Simulation summary

NaAuS$_2$O$_8$ (P2$_1$/c, no. 14), neutral S-on-Au antisite defect, simulation box of 48 atoms by PBEsol0 -> computed gap between filled and empty levels 3.248 eV, net spin moment of the cell 1 μB, largest spin moment on one atom 0.265 μB
TiVO$_3$ (R32, no. 155), neutral vacancy on the O sublattice (site 2 of 2), simulation box of 40 atoms by PBEsol -> computed gap between filled and empty levels 0.140 eV
ordered Hf$_{0.5}$Zr$_{0.5}$Zn (P4/mmm, no. 123) by HSE06 -> computed gap between filled and empty levels 0.000 eV
HfS$_3$ (P2$_1$/m, no. 11), Pb atom occupying a S lattice site (site 2 of 3), 1 of 24 replaced by HSE06 -> computed gap between filled and empty levels 0.000 eV
WMoSeTe$_3$ (Pmm2, no. 25), neutral vacancy on the W sublattice (next to 2 Se and 4 Te), simulation box of 24 atoms by HSE06 -> computed gap between filled and empty levels 0.000 eV
AcHgO$_6$I (P312, no. 149), neutral I self-interstitial, simulation box of 27 atoms by sX-LDA -> computed gap between filled and empty levels 1.050 eV, net spin moment of the cell 1 μB, largest spin moment on one atom 0.575 μB
ordered CdSe$_{0.2}$Te$_{0.8}$ (I$\bar{4}$m2, no. 119), P atom occupying a Te lattice site (site 2 of 2), 1 of 12 replaced by HSE06 -> computed gap between filled and empty levels 0.000 eV
HfSe$_3$ (P2$_1$/m, no. 11), Si atom occupying a Se lattice site (site 1 of 3), 8.33% Si substitution by r2SCAN -> computed gap between filled and empty levels 0.000 eV
InGa$_5$Al$_2$Sb$_8$ (P1, no. 1) by optB88-vdW -> computed gap between filled and empty levels 0.020 eV
Cr2TiO4 (C2/c), Nb substituting for Ti, 1 in 4 by PBE0 -> computed gap between filled and empty levels 2.179 eV, net spin moment of the cell 1 μB, largest spin moment on one atom 3.178 μB
Al$_6$NAsSb$_4$ (C2, no. 5), neutral N self-interstitial, simulation box of 36 atoms by r2SCAN -> computed gap between filled and empty levels 0.000 eV
AgHg$_2$TlS$_4$ (I$\bar{4}$2m, no. 121) by r²SCAN+SOC -> computed gap between filled and empty levels 0.027 eV
RbMnO$_6$I (P312, no. 149), neutral H interstitial defect, simulation box of 27 atoms by PBEsol -> computed gap between filled and empty levels 0.791 eV
SbP$_5$ (Cm, no. 8), Te atom occupying a P lattice site (site 2 of 5), 1 of 30 replaced by r²SCAN+D3(BJ) -> computed gap between filled and empty levels 0.000 eV
Ge3SSeTe (Cm), Ge_{i}^0 defect, 24-atom cell by LDA -> computed gap between filled and empty levels 0.000 eV
PbSn$_3$Te$_4$ (Cmmm, no. 65), neutral Te-on-Sn antisite defect (site 1 of 2), simulation box of 32 atoms by optB86b-vdW -> computed gap between filled and empty levels 0.000 eV
LiUO3 (R3c) by HSE06 -> computed gap between filled and empty levels 3.450 eV, largest spin moment on one atom 1.076 μB
Mg$_2$CdSe$_3$ (Cc, no. 9), As atom occupying a Se lattice site (site 3 of 3), 5.56% As substitution by PBE0-1/3 -> computed gap between filled and empty levels 2.247 eV, net spin moment of the cell 1 μB, largest spin moment on one atom 0.447 μB
chalcopyrite CuGaTe$_2$, (001) biaxial strain, ε$_∥$ = +2% by PBEsol+D3(BJ) -> computed gap between filled and empty levels 0.197 eV
ordered Ge$_{0.75}$Si$_{0.25}$ (R3m, no. 160), neutral vacancy on the Ge sublattice (site 4 of 6), simulation box of 72 atoms by PBEsol -> computed gap between filled and empty levels 0.000 eV
HfSn4Se10 (P-3m1), As substituting for Se (site 3 of 5), 1 in 30 by r²SCAN+D3(BJ) -> computed gap between filled and empty levels 0.000 eV
InAlPAs (P$\bar{4}$m2, no. 115), Cd atom occupying an Al lattice site, 12.5% Cd substitution by HSE06 -> computed gap between filled and empty levels 0.000 eV
CdCo2F6 (P-31m), Al substituting for Co, 1 in 6 by PBEsol (remark: doubtful: it relaxed to a cell whose proportions differ from the given one's by over 8%) -> computed gap between filled and empty levels 0.000 eV
Ba$_2$SnBi$_2$ (Cc, no. 9), La atom occupying a Ba lattice site (7-fold site), 1 of 12 replaced by r2SCAN -> computed gap between filled and empty levels 0.000 eV